Formula, Symmetry, System, Method, Remark, Result
Rb4RuO5, "C2, No. 5", -, r²SCAN, -, electron effective mass 20.00 electron masses
YFeRuSi2, "I-4m2, No. 119", -, r²SCAN, -, Curie Weiss temperature -431 K
CaY2Ru, "P4/mmm, No. 123", -, r²SCAN, -, resistivity times mean free path along worst axis 120 ×10⁻¹⁶ Ω m²
monoclinic hafnium oxide, -, "N_i migration, q = -3", r²SCAN, "The forms with the most distant displaced atom had only the larger supercell's lighter search, so a lower path is likelier than usual", migration barrier (along [0 0 1]) 1.30 eV; upper bound on the migration barrier (within the (1 0 0) plane) 1.68 eV; upper bound on the migration barrier (in all three dimensions) 2.84 eV
Sr4Nb2O9, "P6_3/m, No. 176", "Cl_O center, 12i site, fractional coordinates 0.08, 0.35, 0.6, growth regime where this defect forms most readily", r2SCAN with HSE06 band edges, -, formation energy with Fermi level in mid gap 0.22 eV
BaTi10O20, P-1, -, r2SCAN+U shifted to the HSE06 gap, -, direct absorption at 589 nm 6.0 per μm
AuGe(PO4)2, "C2/m, No. 12", -, r²SCAN, -, field gradient Vzz (Au) 14.2 ×10²¹ V/m²; field gradient's asymmetry (Au) 0.19; quadrupole coupling size (Au) 187 MHz; highest NQR line (Au) 94.3 MHz
Sr6RuIr2O12, C2/m, -, r²SCAN, -, field gradient Vzz (Ir) -15.4 ×10²¹ V/m²; field gradient's asymmetry (Ir) 0.04
ZrP2Se6, "R3, No. 146", -, r2SCAN+rVV10 and r2SCAN, -, electron polaron mass 1.6 m_e
Pt2CoGa, "I4/mmm, No. 139", -, r²SCAN, -, field gradient Vzz (Pt) 13.9 ×10²¹ V/m²; field gradient's asymmetry (Pt) 0.00
C8H6CdCl2N4, "Cmcm, No. 63", -, r2SCAN+SOC, -, undoped conductivity over relaxation time (900 K) 1.3e-05 ×10¹⁸ per Ω m s
LaMgMnSi2, I-4m2, -, r2SCAN+SOC, -, "orbital moments (spins along c, Mn) 0.012 μB; orbital moments (spins along a, La) -0.012 μB; orbital moments (spins along a, Mn) 0.012 μB"